First-principles data

formation of Al(N(CH3)2)3Cl* and Ir(CO)3* from Al(N(CH3)2)3* and IrCl(CO)3* on the Al/Ir termination of IrAl(110) by r2SCAN+rVV10//rev-vdW-DF2 (remark: this method puts whole depositions too far uphill) -> reaction energy at infinite separation of the adsorbed species -0.54 eV
third transition state for Si–N bond cleavage by aqueous NH3 in the silicon nitride cluster model Si(NH2)2(OH)-NHSiH3, 3 further explicit waters, etchant at 1 mol/L, associative path; at this point: H transfer by B3LYP-D4/C-PCM -> interatomic distance r(Si-N) for the bond to the departing group 2.029 Å, magnitude of the imaginary wavenumber 809 cm-1
Lu/Ta-codoped HfO2 in the antipolar Pbca phase, 12.5 cation% Lu and 12.5 cation% Ta, cell and ions relaxed to zero stress, single Hf24Lu4Ta4O64 SQS cell by PBEsol (remark: not checked against measurements) -> energy difference from the polar Pca2_1 phase, E − E(Pca2_1) -15.4 meV per formula unit
SiC (polytype 3C, space group F-43m, dopant B, Si-site dopant occupancy 6.25%, concentration 3.0×10²¹ cm⁻³), neutral dopants in a periodic supercell, undoped r2SCAN lattice parameters, without SOC by HSE06 on r2SCAN geometries (remark: not checked against measurements) -> dopant scattering strength for holes 0.17 eV from the band edge at scattering vector 1.02 Å⁻¹, as rms matrix element times cell volume 37 eV Å³
fluorine substituting for oxygen in amorphous indium gallium oxide with In:Ga = 1:5, O site originally coordinated by two Ga (1.83, 1.85 Å) and one In (2.13 Å), Fermi level at the CBM, referenced to ½F2 and ½O2 by HSE06 (relaxed in HSE06) (remark: a learned potential made the glass; not checked against measurements; one site in one model; the ion has left its site, so it's more like an interstitial near a neutral vacancy) -> ΔEf (charge -1) 0.82 eV
water interstitial (H2O or 2 OH) in amorphous In-Ga-Zn oxide of atomic ratio In:Ga:Zn = 2:1:1, at a site beside a void where it rests at charge 0 as two hydroxyls, with O bonded to In at 2.14 Å, In at 2.14 Å, and O bonded to Zn at 2.06 Å, In at 2.12 Å by HSE06 (remark: a learned potential made the glass; not checked against measurements, and a related check on crystals missed; one site in one model) -> energy of two hydroxyls relative to the intact molecule -0.47 eV
ZrO2:Ce (space group P42/nmc, 12.5 at.% Ce on a cation basis, dopants successively filling neighboring cation planes ⊥ the polar phase's a axis), Zr28Ce4O64 supercell, zero stress by r2SCAN+rVV10 (remark: this method missed its lab check) -> energy difference from the polar Pca2_1 phase, E − E(Pca2_1) 9.6 meV per formula unit
low-density amorphous InGaZnO4 (4.75 g/cm³), O atom (bonded to 1 Ga and 2 Zn; 3.28 Å from the defect) at an O vacancy holding one H (charge -1; as H on metal; the missing O was bonded to 2 In and 1 Ga; nearest metals Ga at 1.8 Å, In at 2.2 Å, Zn at 2.7 Å, Ga at 3.0 Å and In at 3.2 Å) by LAK on r2SCAN geometries (remark: such values missed their lab check; a learned potential made the glass; it may ionize in a larger cell; metals trap two of the electrons, and in HSE06 such forms are almost never as stable as charge +1; the sign means little, as η is near 1) -> C_Q (e²qQ/h) of ¹⁷O -4.30 MHz
gas-phase dissociative electron attachment e⁻ + InHEt2 → InHEt⁻ + C2H5 by CCSD(T)//ωB97X-D3(BJ) (remark: not checked against measurements) -> thermochemical threshold Eth(0 K) 1.15 eV
O loss from CH3O* to give CH3* and O* on the N-terminated (10-11) facet of epsilon-TaN by rev-vdW-DF2 (remark: not checked against measurements) -> reaction energy at infinite separation of the adsorbed species -1.42 eV
indium–thallium neutral-atom pair in isolation, Tl → In (at rest), vs. E_lab, classical scattering on the repulsive part of V(r), lowest state found by scalar-relativistic r2SCAN (remark: not checked against measurements) -> Sn at 278 eV 752 eV Å², Sn at 834 eV 1490 eV Å², Sn at 2780 eV 2860 eV Å², Sn at 8340 eV 4820 eV Å²
rearranged CoHF2⁺ → CoF2 + H⁺ (gas phase) by ωB97M-V//ωB97X-D3(BJ) (remark: not checked against measurements) -> dissociation energy at 0 K 6.71 eV
vapor-phase conversion of MoOCl4 and CO to MoCl4 and CO2 via oxygen transfer by transition-state theory with Eckart tunneling on ωB97M-V//ωB97X-D3(BJ) (remark: this method missed its lab check on rates; needs a change of spin, so may be far slower; a far lower saddle may exist) -> log₁₀ k∞ at 100 °C (singlet PES, k∞ in cm³ molec⁻¹ s⁻¹) -37.2, log₁₀ k∞ at 200 °C (singlet PES, k∞ in cm³ molec⁻¹ s⁻¹) -32.2, log₁₀ k∞ at 300 °C (singlet PES, k∞ in cm³ molec⁻¹ s⁻¹) -28.9, log₁₀ k∞ at 400 °C (singlet PES, k∞ in cm³ molec⁻¹ s⁻¹) -26.6
gaseous Mg(OMe)2⁻, doublet, anion of: dimethoxomagnesium by ωB97X-D3(BJ) -> energy of zero-point vibrations 2.192 eV
an isolated pair of neutral H and Sc atoms, lowest electronic state found, head-on collision, by centre-of-mass energy by scalar-relativistic CCSD(T) (remark: not checked against measurements) -> apsis of the collision at 1000 eV 0.1379 Å, apsis of the collision at 3000 eV 0.0658 Å
F on O's site in amorphous Ga-Zn oxide (Ga:Zn = 2:1), at an O site originally bonded to Ga at 1.86 Å, Ga at 1.92 Å, Ga at 2.02 Å by DD-PBE0 (remark: a learned potential made the glass; not checked against measurements; one site in one model) -> trap depth Ec − Et (+/-) 0.50 eV